{"compound": "monoclinic GaIn2Y3La3Ge3", "space_group": "C2", "method": "SCAN+rVV10", "remark": "doubtful: it includes the strain energy of another functional's geometry", "energy of mixing from LaYGaGe and LaYInGe in the Amm2 structure [meV/atom]": 4.812}